Simulation summary

formula; space group; system; functional; remark; result; measured
(001) ZrPtGe surface; Pnma; film 11.5 angstroms in thickness; LDA; -; density of states within about 0.2 eV of the Fermi energy 0.560 states/eV per atom; -
TiIrGe; P6̄2c; neutral iridium vacancy (V_{Ir}) (10-fold site), 36-atom supercell; PBEsol; -; density of states within about 0.4 eV of the Fermi energy 0.490 states/eV per atom; -
rutile VO2; P42/mnm; -; r2SCAN; -; "unit-cell parameter a 4.545 Å; cell length c 2.836 Å"; a = 4.54 Å (rutile, X-ray diffraction)
Na2Te3Mo3O16; C2; neutral O vacancy (site 1 of 8), 24-atom cell, from the pure elements; r2SCAN; -; formation energy 3.1 eV; -
CaMnF₆; P312; neutral fluorine vacancy (V_{F}), 24-atom supercell; HSE06; -; "calculated largest eigenvalue gap in the neighborhood of the Fermi level 3.731 eV; calculated ε(lowest unoccupied) − ε(highest occupied) 3.731 eV; total spin moment per cell 10 μB; largest atomic spin magnetic moment 3.713 μB"; -
Si₂GeN₄; P2₁/m; -; HSE06; -; "calculated largest eigenvalue gap in the neighborhood of the Fermi level 5.316 eV; calculated ε(lowest unoccupied) − ε(highest occupied) 5.316 eV"; -
NiIn2; Fddd; (010) surface, 9.4 Å film; BEEF-vdW; -; density of states within about 0.2 eV of the Fermi energy 0.476 states/eV per atom; -
Al₂PAs; -; (110) film, approximately 8 Å thick; HSE06; -; valence band maximum below the vacuum level 6.1 eV; -
CoIn6; P4/mmm; Zn substituting for In (site 1 of 3), 1 in 24; vdW-DF3-opt2; doubtful: it includes the strain energy of another functional's geometry; substitution energy E_sub 0.2 eV; -
Y2Pd3ZnSi4; P-4m2; Co substituting for Pd (4-fold site), 1 in 12; PBEsol; -; substitution energy E_sub 0.8 eV; -
Mo₄Se₇S; R3m; -; GW (G0W0@r²SCAN); -; calculated lowest direct bandgap 1.768 eV; -
YScGa2N4; P2/m; -; r²SCAN+D3(BJ); -; "calculated largest eigenvalue gap in the neighborhood of the Fermi level 1.807 eV; calculated ε(lowest unoccupied) − ε(highest occupied) 1.807 eV"; -
ScRhPt2; P4/mmm; neutral Sc vacancy, 32-atom cell; r2SCAN; -; "mean radial displacement of the defect's first coordination shell (positive outward) -0.057 Å; largest displacement of a host atom 0.066 Å"; -
V₃Co₄Ga; Fmmm; -; r2SCAN; -; net magnetization 0.7 μB/atom; -
(001) iron monoaluminide surface; Imma; film 12.3 angstroms in thickness; HSE06; doubtful: the cells may be in different spin or electronic states, so their differences needn't come from the stated change; E_vac − EF 4.4 eV; -
(112̄0) Ti₂Au₂C surface; R3̄m; film 10.6 angstroms in thickness; HISS; -; calculated band gap 0.0 eV; -
MgHgS₂; Pmc2₁; -; r²SCAN+rVV10; -; calculated band gap 1.6 eV; -
CaSn₂S₃; I4/mmm; -; HSE06; -; atomic volume 24 Å³ per atom; -
SrPd₂Sb; Pnma; -; PBEsol; -; density of states within about 0.4 eV of the Fermi energy 0.329 states/eV per atom; -
Nb₂Ru₆B; Fm3̄m; substitutional tungsten impurity at the niobium site (W_{Nb}), substituted fraction x = 1/8; HSE06; -; substitution energy E_sub 1.0 eV; -
(112̄0) HfTa₂Nb₂ surface; R3̄m; film 11.7 angstroms in thickness; PBEsol; -; E_vac − EF 4.6 eV; -
TiP₂O₆F₂; P3̄; -; r2SCAN; doubtful; conduction-band effective mass 1.97 m_0; -
Sr₂Te₃Se₃; Cm; -; PBEsol; -; ΔHf -1.0 eV atom⁻¹; -
NiVO₄; Imma; substitutional titanium impurity at the vanadium site (Ti_{V}), substituted fraction x = 1/6; optPBE-vdW; doubtful: it includes the strain energy of another functional's geometry; substitution energy E_sub -0.8 eV; -
SrGe2I6; -; neutral Ge-on-I antisite (next to 1 Ge and 2 Sr) in a sheet, 27-atom cell; PBEsol; -; "distance between the outermost atomic planes 3.721 Å; mean radial displacement of the defect's first coordination shell (positive outward) -0.035 Å; largest displacement of a host atom 0.162 Å"; -
Pd2Al; -; (001) film, about 15 Å thick; LDA; doubtful; density of states within about 0.2 eV of the Fermi energy 0.367 states/eV per atom; -
(110) Sc₅RhPd₄ surface; P4/mmm; film 9.2 angstroms in thickness; r²SCAN+SOC; doubtful: the average over energy may be far from the value at the Fermi level itself, and can even change the other way; density of states within about 0.2 eV of the Fermi energy 0.532 states/eV per atom; -
CaAu7; Fm-3m; -; PBEsol; -; density of states within about 0.4 eV of the Fermi energy 0.333 states/eV per atom; -
(110) La₄Pd₂Sn₅ surface; C2/m; film 8.6 angstroms in thickness; SOGGA; -; density of states within about 0.2 eV of the Fermi energy 0.701 states/eV per atom; -
Sn4Ge4SeSTe6; Pm; -; PET-OMat-S (machine-learned potential); -; "shear modulus (VRH average) 15.83 GPa; Hill-averaged Young's modulus 40.23 GPa; ω_max(Γ) of the simulation cell 200.2 cm^-1; Voigt-Reuss-Hill Poisson ratio ν_VRH 0.270; speed of sound (longitudinal, polycrystalline) 2.943 km s⁻¹; polycrystalline transverse sound velocity 1.651 km s⁻¹"; -
IrRh; R3̄m; neutral carbon at an interstitial site (Cᵢ), Rh-rich limit, 32-atom supercell; PET-MAD-S 1.6 (machine-learned potential); -; formation energy 1.7 eV; -
(001) Sr₂O₅I surface; C2; film 5.6 angstroms in thickness; r2SCAN; -; surface energy γ 0.5 J m-2; -